r2SCAN+rVV10 run on hexagonal LaRh3B2 in P6/mmm, #191 finished: energy of formation = -0.73 eV/atom
r²SCAN run on Ga2SnS5 in Imm2 finished: energy of formation = -0.65 eV/atom
r²SCAN run on trigonal Hf2SiO6 in P312, #149 finished: energy of formation = -3.33 eV/atom
r²SCAN run on rhombohedral Tc2Pd4N in R-3m, #166 finished: energy of formation = 0.05 eV/atom